Calculated properties

compound, space group, case, functional, remark, result
TiW2Ga2B4, #71, -, DFT-r2SCAN, -, K0 251 GPa
ZnCr2O5, Cmcm, -, DFT-HSE06, -, maximum atomic magnetic moment μ_max 1.59 Bohr magnetons; saturation magnetization 0.00 T; energy change from FM to the most stable non-FM ordering -26 meV per magnetic atom
yttrium monosilicide, #141, -, r²SCAN+rVV10, the magnetic order is undecided, maximum atomic magnetic moment μ_max 0.09 Bohr magnetons; saturation magnetization 0.06 T; spin polarization ratio at the Fermi energy (absolute value) 23 %
WO3, Fd-3m, -, DFT-r2SCAN, -, magnetic moment per atom 0.00 Bohr magnetons per atom
IrTa7Nb7ReO40, #1, (100) slab, DFT-r2SCAN, may be polar, surface energy σ 0.82 J m⁻²
InGe4SbTe6, #164, -, r²SCAN+rVV10, -, average volume per atom 28.1 Å³/atom
NbV7F16, Immm, "(100) surface, slab: large", the study of adsorption in HSE06 (starting from r²SCAN's structures), -, HSE06-calculated hydrogen adsorption energy ΔE_H -0.32 eV
Fe3GaC, R-3m, -, DFT-r2SCAN, -, mass density 7.34 g/cm³; E_hull (compound itself excluded from the hull) 134 meV per atom; cohesive energy of the solid 4.86 eV per atom; electronic DOS g(EF) 0.45 per eV per atom
Hg2In8SnSe3S13, #160, Ag at an interstitial site, r²SCAN+rVV10, -, volume change on inserting one Ag atom 22.8 Å^3
Cu2GeO3, #176, -, DFT-HSE06, -, calculated direct band gap 2.29 eV
DyRuSi, #62, -, DFT-r2SCAN, -, shear modulus G 57 GPa; Young modulus 150 GPa
Ta36AuSi17C18, #160, (0001) slab, DFT-r2SCAN, -, surface energy σ 2.43 J m⁻²
In7Ga5S18, #8, -, r²SCAN+rVV10, -, magnetic moment per atom 0.00 Bohr magnetons per atom
Cu3PS4, Pmn21, Cu vacancy, "the study of a defect (r²SCAN+rVV10, against HSE06's band edges)", -, defect formation enthalpy at mid-gap EF under the growth conditions most favourable to the defect -0.71 eV
ErScNi, #26, "(010) slab, NM calculation", DFT-r2SCAN, -, surface energy σ 1.18 J m⁻²
Ho2Pt, #140, (211) slab, DFT-r2SCAN, -, work function 3.26 eV
BaSnAs2, #15, -, DFT-r2SCAN, -, magnetic moment per atom 0.00 Bohr magnetons per atom
W2N3, P63/mcm, (10-12) surface, DFT-r2SCAN, -, surface energy σ 2.48 J m⁻²
LiIn4Al3As6Te2, #115, start: r²SCAN, G₀W₀@r²SCAN, -, "minimum direct band gap Eg (G0W0 on r2SCAN) 1.70 eV; Eg,dir − Eg (G0W0 on r2SCAN) 0.00 eV"
Ag3AsSe4, Pmn21, -, r²SCAN+rVV10, -, ΔHf -0.08 eV per atom
TiTa3Si2, #65, -, DFT-r2SCAN, -, average volume per atom 15.8 Å³/atom
TlAl3Mo3O11, #186, -, DFT-r2SCAN, -, average volume per atom 10.6 Å³/atom
AgAsS, Pnma, -, DFT-HSE06, -, calculated direct band gap 0.71 eV
ZrPtAu2, #59, -, DFT-r2SCAN, -, K0 178 GPa
B2 HfPd, -, (110) slab, DFT-r2SCAN, -, surface energy σ 1.50 J m⁻²
In14AlSb3As12, #82, -, "the study of doping limits (r²SCAN, against HSE06's band edges)", -, "E_pin(p-type) − E_VBM -0.39 eV; upper limit of the Fermi level under n-type doping, measured down from the CBM -1.09 eV"
NaBiTiO4, P2/c, -, r²SCAN+rVV10, -, ΔHf -2.39 eV per atom
Mg2ZnO3, #15, -, r²SCAN+rVV10, -, average volume per atom 9.4 Å³/atom
Ni5PtZn2, #139, -, DFT-r2SCAN, -, magnetic moment per atom 0.35 Bohr magnetons per atom
KLaV2O7, #63, NM calculation, DFT-r2SCAN, -, ΔHf -2.88 eV per atom
LiCuZn4, #38, -, DFT-PBEsol, -, K0 90 GPa
Ta6WN7, P-6, -, DFT-r2SCAN, -, average volume per atom 10.7 Å³/atom